Simulation summary

hybrid DFT (HSE06) gives the complex formed by a tin-on-hafnium substitution and an oxygen-site vacancy in monoclinic hafnium dioxide [P21/c, monoclinic] (on the O site with 3 Hf neighbours at a mean 2.08 Å, net spin 0 μB at charge 0 and 1 μB at charge -1) (remark: the host also self-traps holes; such energies were too low in their lab check) a photon energy of vertical emission on hole capture at charge -1, if radiative of 3.74 eV and a vertical valence-band-to-defect transition energy, initial charge 0 of 5.71 eV.